First-principles data

a single Cu adatom at an Ta-substituted B-type step of Cu(111), with every second edge atom replaced by Ta was studied in transition-state theory on r2SCAN+rVV10 (remark: this method missed its lab check on barriers; the adatom is metastable, as it's lower once it enters or rearranges the surface; the added element's arrangement is assumed; the prefactor is assumed, and may be tenfold off; only a scale, as the barrier is under 3 kT), where its push-out rate per path for descending the step at 250 °C equals 1.7e+11 s⁻¹ and its push-out rate per path for descending the step at 400 °C equals 2.9e+11 s⁻¹. a single Rh adatom at an Ta-substituted B-type step of Rh(111), with every second edge atom replaced by Ta was studied in transition-state theory on r2SCAN+rVV10 with PBEsol's prefactor (remark: this method missed its lab check on barriers; the slab's magnetism may be an artefact; the added element's arrangement is assumed; the prefactor is assumed, and may be tenfold off), where its push-out rate per path for descending the step at 25 °C equals 2.2e+09 s⁻¹, its push-out rate per path for descending the step at 100 °C equals 9e+09 s⁻¹, its push-out rate per path for descending the step at 250 °C equals 4.4e+10 s⁻¹ and its push-out rate per path for descending the step at 400 °C equals 1.1e+11 s⁻¹. a single Ru adatom at an A step (with a square microfacet), with Ti in every third site of its edge, of Ru(0001) was studied in transition-state theory on RPBE with PBEsol's prefactor (remark: the same calculation in r2SCAN+rVV10 missed its lab check on barriers; the adatom is metastable, as it's lower once it enters or rearranges the surface; the added element's arrangement is assumed; the prefactor is assumed, and may be tenfold off), where its push-out rate per path for descending the step at 25 °C equals 400000 s⁻¹, its push-out rate per path for descending the step at 100 °C equals 9.9e+06 s⁻¹, its push-out rate per path for descending the step at 250 °C equals 3.8e+08 s⁻¹ and its push-out rate per path for descending the step at 400 °C equals 2.9e+09 s⁻¹.